Simulation summary

[HSE06] Rb4OI2 (space group I4/mmm): computed band gap = 1.99 eV
[r²SCAN+rVV10] Tl2MgThS4 (space group C2/c): computed band gap = 1.79 eV
[HSE06] CuGe₂P₃ (space group Imm2): computed band gap = 0.33 eV; vs experimental value: CuGe2P3 (phase not stated): band gap 0.9 eV (298 K)
[HSE06] Be₂As₂O₇ (space group P3̄1m): computed band gap = 3.58 eV
[r²SCAN+D4] SiAsH₅ (space group Cmc2₁): computed band gap = 4.64 eV
[DD-r²SCANH with spin-orbit coupling] LiSrAgTe2 (space group P3m1): computed band gap = 2.51 eV
[HSE06] sodium nickel oxide Na₂NiO₂ (space group Cmc2₁): computed band gap = 3.87 eV
[HSE06] RbAu₂Br₆Cl (space group Cc): computed band gap = 1.62 eV
[GGA-PBE] BaSc2S4 (space group R-3m): computed band gap = 1.25 eV
[r²SCAN] MgS (space group F-43m): computed band gap = 4.14 eV
[HSE06] ordered Na₀.₈Li₂.₂NbO₄ (space group Pmn2₁): computed band gap = 6.62 eV
[GGA-PBE] PrAsOS2 (space group P21/c) (remark: 4f levels left out): computed band gap = 1.83 eV
[r²SCAN+rVV10] NaMn₂SbS (space group I4₁md): computed band gap = 0.60 eV
[r²SCAN] iron cobalt silicide Fe₇Co₇Si₂ (space group P4̄3m): computed band gap = 0.00 eV
[HSE06] francium zirconium arsenide Fr₂ZrAs₂ (space group Pn3̄m): computed band gap = 0.69 eV
[HSE06] Tl₂Hf(BO₃)₂ (space group R3̄m): computed band gap = 4.54 eV
[HSE06] Bi₂TeCl (space group R3̄m): computed band gap = 0.00 eV
[HSE06] TlSnI3 (space group Imma): computed band gap = 1.20 eV
[HSE06] KSiBO₄ (space group P6̄): computed band gap = 6.96 eV
[r²SCAN+D4] IrMo₂Te₄I₃ (space group P312): computed band gap = 1.01 eV
[HSE06] potassium lithium scandium antimonide K₂LiScSb₂ (space group Ibam): computed band gap = 1.47 eV
[HSE06] calcium zirconium nitride Ca₂ZrN₂ (space group R3̄m): computed band gap = 0.00 eV
[HSE06] Sr6Au2N3Cl (space group P-3m1): computed band gap = 1.29 eV
[r²SCAN+U] copper chromium fluoride CuCrF₅ (space group C2/c): computed band gap = 1.66 eV
[r²SCAN] Li2CuSi (space group F-43m): computed band gap = 0.00 eV
[HSE06] PbSc2Se4 (space group R-3m): computed band gap = 1.52 eV
[r²SCAN+U+rVV10] radium chromium tungsten oxide Ra₂CrWO₆ (space group I4/mmm): computed band gap = 0.64 eV
[r²SCAN] gold chromium oxide AuCrO₂ (space group R3̄m): computed band gap = 1.38 eV
[r²SCAN] lithium lanthanum iron telluride LiLaFeTe₃ (space group Cmcm): computed band gap = 0.74 eV
[HSE06] iridium copper hydride IrCu₃H₆ (space group P6₃22): computed band gap = 2.55 eV
[HSE06] SiS2 (space group P3121): computed band gap = 3.30 eV
[HSE06] yttrium gold oxide YAuO₂ (space group R3̄m): computed band gap = 3.58 eV